Simulation summary

non-crystalline SiO2 with 4.1 surface OH groups per square nanometer, reaction O-H* + Ru(EtCp)2 → O-Ru(EtCp)* + EtCpH (Ru(EtCp)2 = bis(ethylcyclopentadienyl)ruthenium) at a full inhibitor layer of 2,2,6,6-tetramethyl-3,5-heptanedione (enol) (bound by Hthd + OH* → C11H19O2* + H2O; 1.4 per nm²), in-plane cell area 1.45 nm², pressure of the gas 10 Pa
functional: transition-state theory on r²SCAN+rVV10
remark: not checked against measurements; one patch of a glass that a learned potential made; the reference layer relaxed to a lower form; the slab has a lower form; with estimated vibrations
log10 of the rate constant of desorption of the gaseous product in s⁻¹ (250 °C): 8.0
log10 of the reaction probability per collision (250 °C): -31.2